Calculated properties

At the at 0 K, r2SCAN level, CsAu(IO₃)₄ [C2, No. 5] shows a largest clamped electro-optic coefficient of 8.85 pm/V, a maximum clamped electro-optic figure of merit n³r of 63.2 pm/V and a clamped n³r/ε in the optimal direction (ε parallel to the applied field) of 8.14 pm/V. According to DFT (r2SCAN), ThCoAsN [P4/nmm, No. 129] has a formation energy of -1.23 eV per atom. At the DFT (r2SCAN) level, ScZrSi2 [Amm2] shows an atomic volume of 17.8 Å3/atom. According to an independent-particle absorption spectrum (r2SCAN, shifted to HSE06's gap), Rb2TiO3 [Cmcm] (gap: HSE06, wavelength: 589, thickness: 500) has a theoretical blueshift of the optical absorption onset from the electronic band gap of 0.03 eV, a refractive index n (λ = 589 nm) of 1.83 and a Δn(589 nm) of 0.064. At the optB86b-vdW level, YRhTe [P6₃mc, No. 186] shows a volumetric mass density of 8.20 g/cm3, a decomposition energy (negative if stable) of 99 meV atom⁻¹ and a D(EF) of 0.15 per eV per atom. At the isotropic Eliashberg theory in r2SCAN level, CuZnSb [F-43m, No. 216] shows an isotropic Migdal–Eliashberg critical temperature of 0.3 K. According to DFT (PBE), LiAuSb [F-43m] has an atomic volume of 21.7 Å3/atom. At the r2SCAN+rVV10 level, Na2PdC2 [P-3m1] shows a theoretical Kane energy EP of the lowest direct interband transition of 0.00 eV. At the r2SCAN+rVV10 level, Rb₃Mg₃H₂F₇ [Pmmm, No. 47] shows a formation energy of -2.86 eV per atom. At the r2SCAN+rVV10 level, ThNI [P4/nmm, No. 129] shows an atomic volume of 26.1 Å3/atom. According to DFT (r2SCAN), HgCd₃Te₄ [I-42m, No. 121] has a net magnetization of 0.00 μ_B/atom. At the DFT (r2SCAN) level, Zr₂CO [R-3m, No. 166] shows an atomic volume of 12.7 Å3/atom. According to DFT (r2SCAN), LaYO₂Se [P3m1, No. 156] has a net magnetization of 0.00 μ_B/atom. According to DFT (r2SCAN), Ti3SiN2 [P-3m1] has an atomic volume of 11.5 Å3/atom. At the r2SCAN+rVV10 level, Ac₃TiBi₅ [P6₃/mcm, No. 193] shows an atomic volume of 32.0 Å3/atom. At the Boltzmann equation in PET-MAD, on a structure that the potential relaxed and DFT didn't level, LaTaN₂Se [P4mm, No. 99] (temperature: 300) shows a relative weight of the Wigner coherence term in κ_lat at 300 K (BTE with an ML interatomic potential) of 3 %, a Γ_4ph/Γ_total of heat-carrying modes (300 K, BTE, ML potential) of 8 % and a phonon mean free path at 50% cumulative lattice thermal conductivity at 300 K (BTE, machine-learning potential) of 20.1 nm.